With DFT-r2SCAN, we obtain for CoAuSb₂ (P3̄m1) an antimony 5p occupation number per atom of 3.4 and an occupied Sb 5p band centre relative to E_F of -3.90 eV.
Calculations on BaSr₂Zn₂ (C2/c) with DFT-r2SCAN yield an elastic constant C46 of -2.9 GPa.
Calculations on Pt₇Ge₂B₂ (Cmmm) with DFT-r2SCAN yield a volume per atom of 14.6 Å^3/atom.
Calculations on V₆P₂N (C2/m) with DFT-r2SCAN yield an interband contribution to ε_2 at 3 eV of 17 and an interband contribution to ε_2 at 5 eV of 9.6.